NiB in Cmcm (at 12 gigapascals) was studied in DFT-PBEsol, where its d_max from Ni to its first coordination shell equals 2.120 Å and its ΔV/V0 equals -3.830 %.